First-principles data

compound, symmetry, system, functional, remark, result
slab of Ge(111) whose top-layer atoms are each capped with one H, -, "etch step (*Ge)2GeF2 + F2(g) → (*Ge)GeF3 + *GeF (F2 breaking the Ge-Ge back bond; once the site has reacted with 1 HF), 1.25 nm² slab model", rev-vdW-DF2//r2SCAN+rVV10, not checked against measurements, "reaction energy (from the separated reactants to the product, at the best site found) -5.63 eV"
regular O atom (as a self-trapping site) near the interface of amorphous HfO2 on amorphous InGaZn4O7, -, "z = 3.7 Å into a-HfO2 (z = 0 at interface 1), bonding neighbors: 2 Hf", hybrid DFT (HSE06), one site in one model; a metastable level; this method missed its lab check; includes rebonding, mass-weighted displacement ΔQ between the charge states (+2/+1) 9.2 amu^½ Å
Al(MeC(NMe)2)(C2H5) adsorbed on Al-terminated Ni2Al3(10-11), -, "Me-amd: N,N'-dimethylacetamidinate", optB88-vdW//rev-vdW-DF2, the same calculation in rev-vdW-DF2 missed its lab check, "formation energy (against Al(s), CH4(g), NH3(g) and H2(g)) 2.14 eV"
β-Si3N4, P63/m, "Ge on Si's site next to P on Si's site, charge 0, spin 1/2, about C1 symmetry, nucleus: N with 1 P at 1.57 Å, 1 Si at 1.72 Å and 1 Ge at 2.02 Å, 2.02 Å from the atom with the most spin", hybrid DFT (HSE06), this charge is never the stable one, principal ¹⁴N hyperfine value (smallest in size) 113 MHz; principal ¹⁴N hyperfine value (middle in size) 113 MHz; principal ¹⁴N hyperfine value (largest in size) 129 MHz; core-polarization part of the isotropic ¹⁴N hyperfine coupling -3.04 MHz